## tetragonal BiTi2Hf2Sb(100) surface in I4mm, No. 107, 7.9 Å thick layer
r2SCAN+SOC results
E_vac − E_F: 3.98 eV

## tetragonal InZn2AuLa(100) surface in I-4m2, No. 119, 4.4 Å thick layer
DFT (r2SCAN) results
remark: doubtful
D(E) averaged from about 0.2 eV below to about 0.2 eV above E_F: 0.636 states/eV per atom

## rhombohedral Bi10Te3 in R-3m, No. 166, neutral Bi vacancy (site 2 of 5), supercell size: 52 atoms
DFT (r2SCAN) results
D(E) averaged from about 0.4 eV below to about 0.4 eV above E_F: 0.244 states/eV per atom

## orthorhombic AlGa5P5Sb in Pmm2, No. 25, neutral Ga-on-P antisite (site 2 of 5), 24-atom supercell, elemental reference states
OFR2 results
remark: doubtful: it includes the strain energy of another functional's geometry
defect formation enthalpy ΔH_f: 2.37 eV

## monoclinic CuLi2O2 in C2/m, No. 12, substitutional Cd on the Li site, 1 of 12 replaced
DFT (r2SCAN) results
total spin moment per cell: 5 μ_B
largest on-site spin moment: 0.589 μ_B

## tetragonal Ag2Au2La in I4/mmm, No. 139
DFT (r2SCAN) results
D(E) averaged from about 0.2 eV below to about 0.2 eV above E_F: 0.391 states/eV per atom

## rhombohedral AuRbCsCl in R3m, No. 160
hybrid DFT (HSE06) results
calculated direct band gap: 3.635 eV
harmonic average of the effective mass of holes over crystal directions: 2.726 m_0

## In2AsSb in P1, Cd substituting for In (site 2 of 4), 1 in 16
DFT (r2SCAN) results
remark: doubtful: the k-mesh, or the interpolation on it, may be too coarse
volumetric strain based on volume per atom: -0.557 %